Q: What does DFT-LDA give for the NbOI2-type phase of monolayer NbOI2 (with +2% strain applied biaxially, polarization flipped uniformly at constant lattice parameters) (remark: not checked against measurements)?
A: The switching barrier is 12.48 meV per 8-atom cell.